Calculated properties

Task: estimate the rev-vdW-DF2 result for the reaction SiCl2* → SiCl* + Cl* on Mo(110) precovered with 14.3 Si per nm² (1.12 nm² cell).
Answer: d(Si–Cl) at the transition state for the bond being cleaved 2.45 Å, magnitude of the imaginary frequency at the transition state in the rigid-slab approximation 134 cm⁻¹, q$_{ads}$(TS), net Bader charge -0.32 e and zero-point energy contribution to the forward activation barrier -0.02 eV

Q: What does r²SCAN+rVV10 give for tetragonal (P42/nmc) Hf0.5Zr0.5O2 with Ni on 6.25% of the cation sites and compensating vacancies on 3.12% of the O sites (stress-free, one quasi-random Hf15Zr15Ni2O62 cell) (remark: the tetragonal cell is distorted, and is tetragonal only on average)?
A: The effective CN of Ni is 4.9, the mean bond length around Ni is 2.036 Å, the effective CN of Hf is 6.5, the mean bond length around Hf is 2.125 Å, the effective CN of Zr is 6.8 and the mean bond length around Zr is 2.156 Å.

Task: estimate the PBEsol on r²SCAN geometries result for substitutional tin on an tantalum site in a-TaC (mean over sites) (remark: not checked against measurements; a learned potential made the glass; some hops don't start from their lowest state; sites were chosen for an easy hop of the host's atom).
Answer: E$_{bind}$ to an adjacent Ta vacancy (> 0 for attraction) 0.90 eV

Q: What does GGA-PBEsol give for the band of the symmetric N-H stretch of weakly hydrogen-bonded NH2 bonded to Al (6 modes per cell) at the reacting site before the step N-H* + HfCl4 → N-HfCl3* + HCl on AlN(10-10) slab with a single H adsorbed on every top-layer N and a single NH$_2$ on every top-layer Al (0.9 nm² cell) (remark: not checked against measurements)?
A: The IR intensity per cell with the field normal to the surface is 0.9 km/mol.

Q: What does r²SCAN+rVV10 give for the reaction O-H* + Ga(NMe2)3 → O-Ga(NMe2)2* + HNMe2 (first ligand exchange) on hydroxylated wurtzite ZnO(0001), with 5.6 bridging OH per nm² (1.08 nm² cell) (remark: not checked against measurements; the polar slab has an unscreened field)?
A: The E$_{ads}$ of the unreacted molecule (negative = bound) is -2.66 eV, the energy of reaction between isolated reactants and isolated products is -2.23 eV, the reaction energy ΔE, separated reactants → separated products, at the most favorable site found is -2.31 eV, the E$_{rxn}$ with the gaseous product still adsorbed, relative to the separated reactants is -3.09 eV and the desorption energy E$_{des}$ (gaseous product) is 0.87 eV.

Q: What does GGA-PBEsol give for perovskite-type SrTiO$_3$ in which zirconium replaces 1 of the titanium atoms in 4 formula units ((110) film at +2% biaxial strain, space group P1, pseudocubic axes a ≤ b, single domain at 0 K and fixed strain) (remark: the same calculation in r2SCAN+rVV10 missed its lab check; a very soft mode makes the permittivity uncertain normal to the film; for one orientation of the dopants; the cell is polar, so this may be a frozen ferroelectric's response; omits the quantum motion that keeps real SrTiO3 non-polar)?
A: The lowest principal static dielectric constant is 49.2, the intermediate principal static dielectric constant is 72.5 and the largest eigenvalue of the static dielectric tensor is 105.

Task: estimate the CCSD(T)//ωB97X-D3(BJ) result for electron-impact polar dissociation of LiBr gas to Br⁻ + Li⁺ (remark: not checked against measurements).
Answer: thermochemical threshold at 0 K 6.32 eV

Task: estimate the ωB97M-V/C-PCM//B3LYP-D4 result for the aqueous cleavage of the Sn-O bond of Sn(OH)3-OGa(OH)2(H2O) (a cluster model of an oxide of In, Ga, Zn or Sn, such as IGZO or ITO) by OH⁻ (3 further explicit waters, etchant at 1 mol/L, hydrolysis) (remark: this method missed its lab check; includes the metal's uptake of water; the metal may hold too few waters; forms with a further bridge, which can be much lower, were left out).
Answer: Gibbs free energy of association of the separated reactants into the reactant complex at 25 °C -141.4 kJ mol⁻¹, free energy change from the separate reactants to the Sn-O bond-breaking transition state at 25 °C -94.4 kJ mol⁻¹ and relative Gibbs energy of the post-reaction complex (25 °C, separated reactants as zero) -118.6 kJ mol⁻¹